A C atom (bonded to 3 H and Si; one of 3 alike) of intact adsorbed SiMe3Cl on bare Pt(111) (coverage 0.94 per nm²) was studied in RPBE ΔSCF on r2SCAN+rVV10 geometries (remark: not checked against measurements; at best metastable, as a reacted form is lower), where its work-function-corrected C 1s BE shift (adsorbate-free surface Φ added) relative to C bonded to 3 H and Si in gas-phase TMSCl equals -0.96 eV.

A C atom (in C2H6FSi; bonded to 3 H and Si, and to Mo of the surface) of reacted SiMe3F (split into C2H6FSi (on Mo) and CH3 (on Mo)) on clean Mo(110) (surface coverage 0.89 nm⁻²) was studied in RPBE ΔSCF on r2SCAN+rVV10 geometries (remark: not checked against measurements; other products may be lower), where its core-level C 1s binding-energy shift (relative to C bonded to 3 H and Si in gaseous SiMe3F, after adding the adsorbate-free surface's work function) equals -1.64 eV.

Within HSE06 ΔSCF on r2SCAN+rVV10 geometries, a C atom (bonded to H and 2 C; one of 3 alike) of intact adsorbed pyridine on aminated monoclinic HfO2(001), with 3.8 bridging NH2 and 3.8 bridging OH per nm² (coverage 0.95 per nm²) (remark: not checked against measurements; the surface is metastable, as it has a lower form; less sure, as electrons probably drifted into a level that the hole pulls down) is found to have a core-level C 1s binding-energy shift relative to C bonded to H and 2 C in gaseous pyridine, a mean over 3 such atoms of -0.46 eV.

Within r2SCAN ΔSCF on r2SCAN+rVV10 geometries, a C atom (in CH3; bonded to 3 H, and to Zn of the surface) of the adsorbed product of the step GaMe3 → GaMe2* + Me* on adsorbate-free wurtzite-type ZnO(10-10) (surface coverage 0.75 nm⁻²) (remark: not checked against measurements; the product may have lower forms) is found to have a C 1s core-level shift relative to C bonded to 3 H and Ga in gas-phase GaMe3 of -1.84 eV, a ΔEIS(C 1s) vs. C bonded to 3 H and Ga in gaseous GaMe3 of -0.30 eV and a final-state part of the C 1s binding-energy shift vs. C bonded to 3 H and Ga in gas-phase TMGa of -1.54 eV.

Within HSE06 ΔSCF on r2SCAN geometries, a pair made of a native carbon interstitial and a scandium substitutional on silicon in 4H-silicon carbide (4H polytype, charge -1, on the Si site with 4 C at 1.88 to 1.89 Å and the C site with 4 Si at 1.89 Å, atom: C with 1 C at 1.35 Å, 1 Si at 1.72 Å and 1 Sc at 2.10 Å, part of the defect) (remark: such values missed their lab check) is found to have a C 1s binding energy minus its site-averaged value in the defect-free lattice of -0.12 eV.

Within RPBE ΔSCF on r2SCAN+rVV10 geometries, a C atom (bonded to 3 H and C; one of 3 alike) of intact adsorbed (3-aminopropyl)triethoxysilane on Ru(0001) with a quarter monolayer of atomic oxygen adsorbed at hcp hollows in a (2×2) arrangement (surface coverage 0.57 nm⁻²) (remark: not checked against measurements; the hole is probably overscreened in this small cell; a charge-transfer final state, so the main line may lie higher) is found to have a core-level C 1s binding-energy shift (relative to C bonded to 3 H and C in gaseous APTES, after adding the adsorbate-free surface's work function) of 0.74 eV.

A C atom (in C13H17HfO; bonded to 3 H and C; one of 2 alike) of reacted Hf(MeCp)2Me(OMe) (split into C13H17ClHfO (with Cl from the slab, with no bond to the surface) and CH3 (on Si)) on Cl-terminated Si(100)-(2×1) (one Cl per dimer atom) (surface coverage 0.42 nm⁻²) was studied in PBEsol ΔSCF on r2SCAN+rVV10 geometries (remark: not checked against measurements; other products may be lower), where its core-level C 1s binding-energy shift (relative to C bonded to 3 H and C in gaseous Hf(MeCp)2Me(OMe)) equals -0.61 eV.

A C atom (in C3H9Si; bonded to 3 H and Si; one of 3 alike) of the adsorbed product of the step SiHMe3 → SiMe3* + H* on clean Al(111) (surface coverage 0.91 nm⁻²) was studied in r2SCAN ΔSCF on r2SCAN+rVV10 geometries (remark: not checked against measurements; the product may have lower forms), where its core-level C 1s binding-energy shift (relative to C bonded to 3 H and Si in gaseous SiHMe3, after adding the adsorbate-free surface's work function) equals -1.86 eV, its initial-state part of the C 1s shift (relative to C bonded to 3 H and Si in gaseous SiHMe3, after adding the adsorbate-free surface's work function) equals 0.16 eV and its final-state (screening) part of the C 1s shift (relative to C bonded to 3 H and Si in gaseous SiHMe3, after adding the adsorbate-free surface's work function) equals -2.02 eV.

Within PBEsol ΔSCF on r2SCAN+rVV10 geometries, a C atom (in CH3; bonded to 3 H, and to P of the surface) of reacted InMe3 (split into C2H6In (on In and P) and CH3 (on P)) on bare InP(110) (coverage 0.68 per nm²) (remark: not checked against measurements; other products may be lower) is found to have a C 1s XPS chemical shift vs. gas-phase In(CH3)3 (C bonded to 3 H and In) of 0.06 eV.

A C atom (bonded to 3 C and Hf; one of 2 alike) of intact adsorbed Hf(MeCp)2Me(OMe) on amorphous Al2O3 with 7.2 OH per nm² (coverage 0.45 per nm²) was studied in HSE06 ΔSCF on r2SCAN+rVV10 geometries (remark: not checked against measurements; one small patch, and a learned potential made the glass; the surface is metastable, as it has a lower form; a bond of the surface opens), where its core-level C 1s binding-energy shift (relative to C bonded to 3 C and Hf in gaseous Hf(MeCp)2Me(OMe)) equals -0.42 eV.

Within HSE06 ΔSCF on r2SCAN+rVV10 geometries, a C atom (in C12H9Co2O6; bonded to O and Co; C-O 1.14 Å, C-Co 1.77 Å; one of 3 alike) of reacted dicobalt hexacarbonyl tert-butylacetylene (split into C12H9Co2O6 (on N and Si) and H (on N)) on clean β-Si3N4(0001) surface (surface coverage 0.67 nm⁻²) (remark: not checked against measurements; the surface is metastable, as it has a lower form; other products may be lower; less sure, as electrons probably drifted into a level that the hole pulls down) is found to have a core-level C 1s binding-energy shift (relative to C bonded to O and Co in gaseous CCTBA, a mean over 6 such atoms) of -1.04 eV.

Within HSE06 ΔSCF on r2SCAN+rVV10 geometries, a C atom (bonded to 2 H, N and C; one of 4 alike) of intact adsorbed SiH2(NEt2)2 on dried non-crystalline SiO2 with strained, surface-exposed Si and free OH at an areal density of 1.4 nm⁻² (surface coverage 0.69 nm⁻²) (remark: not checked against measurements; one small patch, and a learned potential made the glass; the surface is metastable, as it has a lower form; at best metastable, as a reacted form is lower) is found to have a C 1s XPS binding-energy shift from gaseous BDEAS C bonded to 2 H, N and C of 0.93 eV.